Calculated properties

We ran GGA-PBEsol on the (11-20) surface plane of Fe1 La2 O6 Sn1 in R-3 (11.6 Å film) (remark: not the ground state) and found that its ionization potential (IP) is 4.63 eV.
When Cs4Bi2O5 in Cm is calculated with GGA-PBEsol, the average high-frequency dielectric constant is 3.537 and the isotropically averaged refractive index n(λ → ∞) is 1.881.
When the (001) surface plane of Pb2 S3 Sn1 in Immm (12.4 Å film) is calculated with r²SCAN, the γ_surf is 0.25 J m-2.
When the (110) surface plane of Ca2 O8 Ti3 in C2/m (10.4 Å film) is calculated with HSE, the theoretical band gap is 4.65 eV.